First-principles data

Crystal	Space group	Method	Conduction-band effective mass [m₀]
monoclinic BaLi2GeSTeSe2	Cm, no. 8	r²SCAN	0.40